hexagonal NbSi2 (P6222, No. 180), Re solute, rich limits set by the pure elements or spontaneous vacancies, ignoring other compounds | PBEsol on r²SCAN geometries (remark: not checked against measurements) | Q_int (equilibrium, Nb-rich, from the most stable site) 4.61 eV | Q_int (equilibrium, Si-rich, from the most stable site) 6.58 eV
cubic RuSi (Pm-3m, No. 221), W solute, rich limits set by the pure elements or spontaneous vacancies, ignoring other compounds | RPBE on r²SCAN geometries (remark: not checked against measurements) | Q_int (equilibrium, Ru-rich, from the most stable site) 8.24 eV | Q_int (equilibrium, Si-rich, from the most stable site) 8.71 eV
hexagonal B2Zr (P6/mmm, No. 191), Ge solute, rich limits set by the pure elements or spontaneous vacancies, ignoring other compounds | PBEsol on r²SCAN geometries (remark: not checked against measurements; may not be converged with the cell's size; this route is in doubt) | Q_int (equilibrium, Zr-rich, from the most stable site) 11.74 eV | Q_int (equilibrium, B-rich, from the most stable site) 10.27 eV
orthorhombic Si2Zr (Cmcm, No. 63), Sn solute, rich limits set by the pure elements or spontaneous vacancies, ignoring other compounds | optB86b-vdW on r²SCAN geometries (remark: not checked against measurements) | Q_int (equilibrium, Zr-rich, from the most stable site) 6.25 eV | Q_int (equilibrium, Si-rich, from the most stable site) 5.24 eV
orthorhombic RhSi (Pnma, No. 62), Li solute, rich limits set by the pure elements or spontaneous vacancies, ignoring other compounds | RPBE on r²SCAN geometries (remark: not checked against measurements) | Q_int (equilibrium, Rh-rich, from the most stable site) 2.18 eV | Q_int (equilibrium, Si-rich, from the most stable site) 2.14 eV
cubic Mo3Si (Pm-3n, No. 223), Ge solute, rich limits set by the pure elements or spontaneous vacancies, ignoring other compounds | optB86b-vdW on r²SCAN geometries (remark: not checked against measurements; this route is in doubt) | Q_int (equilibrium, Mo-rich, from the most stable site) 7.89 eV | Q_int (equilibrium, Si-rich, from the most stable site) 6.67 eV
orthorhombic Si2Ti (Cmcm, No. 63), Ga solute, rich limits set by the pure elements or spontaneous vacancies, ignoring other compounds | PBEsol on r²SCAN geometries (remark: not checked against measurements) | Q_int (equilibrium, Ti-rich, from the most stable site) 6.29 eV | Q_int (equilibrium, Si-rich, from the most stable site) 5.29 eV
tetragonal N3Nb4 (I4/mmm, No. 139), Ag solute, rich limits set by the pure elements or spontaneous vacancies, ignoring other compounds | RPBE on r²SCAN geometries (remark: not checked against measurements) | Q_int (equilibrium, Nb-rich, from the most stable site) 5.66 eV | Q_int (equilibrium, N-rich, from the most stable site) 7.03 eV
WN (Pm-3m), dissolved Nb, rich limits set by the pure elements or spontaneous vacancies, ignoring other compounds | r2SCAN meta-GGA (remark: not checked against measurements; this route is in doubt) | Q_int (equilibrium, W-rich, from the most stable site) 7.04 eV | Q_int (equilibrium, N-rich, from the most stable site) 8.00 eV
cubic CTi (Fm-3m, No. 225), Ge solute, rich limits set by the pure elements or spontaneous vacancies, ignoring other compounds | RPBE on r²SCAN geometries (remark: not checked against measurements) | Q_int (equilibrium, Ti-rich, from the most stable site) 6.61 eV | Q_int (equilibrium, C-rich, from the most stable site) 6.11 eV
Ni3Si (Pm-3m), dissolved Na, rich limits set by the pure elements or spontaneous vacancies, ignoring other compounds | RPBE on r²SCAN geometries (remark: not checked against measurements) | Q_int (equilibrium, Ni-rich, from the most stable site) 4.96 eV | Q_int (equilibrium, Si-rich, from the most stable site) 4.74 eV
hexagonal NV (P-6m2, No. 187), Mo solute, rich limits set by the pure elements or spontaneous vacancies, ignoring other compounds | optB86b-vdW on r²SCAN geometries (remark: not checked against measurements; this route is in doubt) | Q_int (equilibrium, V-rich, from the most stable site) 11.63 eV | Q_int (equilibrium, N-rich, from the most stable site) 14.36 eV
cubic CZr (Fm-3m, No. 225), Ge solute, rich limits set by the pure elements or spontaneous vacancies, ignoring other compounds | PBEsol on r²SCAN geometries (remark: not checked against measurements) | Q_int (equilibrium, Zr-rich, from the most stable site) 7.02 eV | Q_int (equilibrium, C-rich, from the most stable site) 6.05 eV
hexagonal B2Hf (P6/mmm, No. 191), Ag solute, rich limits set by the pure elements or spontaneous vacancies, ignoring other compounds | optB86b-vdW on r²SCAN geometries (remark: not checked against measurements; may not be converged with the cell's size; this route is in doubt) | Q_int (equilibrium, Hf-rich, from the most stable site) 10.04 eV | Q_int (equilibrium, B-rich, from the most stable site) 11.60 eV
hexagonal CMo (P-6m2, No. 187), Pt solute, rich limits set by the pure elements or spontaneous vacancies, ignoring other compounds | PBEsol on r²SCAN geometries (remark: not checked against measurements) | Q_int (equilibrium, Mo-rich, from the most stable site) 8.77 eV | Q_int (equilibrium, C-rich, from the most stable site) 9.22 eV
tetragonal N5Ta4 (I4/m, No. 87), Ru solute, rich limits set by the pure elements or spontaneous vacancies, ignoring other compounds | r2SCAN meta-GGA (remark: not checked against measurements; this route is in doubt) | Q_int (equilibrium, Ta-rich, from the most stable site) 5.83 eV | Q_int (equilibrium, N-rich, from the most stable site) 5.85 eV
WSi2 (I4/mmm), dissolved Nb, rich limits set by the pure elements or spontaneous vacancies, ignoring other compounds | RPBE on r²SCAN geometries (remark: not checked against measurements; may not be converged with the cell's size; this route is in doubt) | Q_int (equilibrium, W-rich, from the most stable site) 9.67 eV | Q_int (equilibrium, Si-rich, from the most stable site) 10.57 eV
hexagonal Si2Ta (P6222, No. 180), Be solute, rich limits set by the pure elements or spontaneous vacancies, ignoring other compounds | r2SCAN meta-GGA (remark: not checked against measurements) | Q_int (equilibrium, Ta-rich, from the most stable site) 3.80 eV | Q_int (equilibrium, Si-rich, from the most stable site) 3.11 eV
CoSi2 (Fm-3m), dissolved In, rich limits set by the pure elements or spontaneous vacancies, ignoring other compounds | PBEsol on r²SCAN geometries (remark: not checked against measurements) | Q_int (equilibrium, Co-rich, from the most stable site) 4.37 eV | Q_int (equilibrium, Si-rich, from the most stable site) 3.50 eV
hexagonal NNb (P-6m2, No. 187), Be solute, rich limits set by the pure elements or spontaneous vacancies, ignoring other compounds | r2SCAN meta-GGA (remark: not checked against measurements) | Q_int (equilibrium, Nb-rich, from the most stable site) 5.10 eV | Q_int (equilibrium, N-rich, from the most stable site) 6.27 eV
IrSi (Pnma), dissolved Re, rich limits set by the pure elements or spontaneous vacancies, ignoring other compounds | PBEsol on r²SCAN geometries (remark: not checked against measurements) | Q_int (equilibrium, Ir-rich, from the most stable site) 3.80 eV | Q_int (equilibrium, Si-rich, from the most stable site) 5.26 eV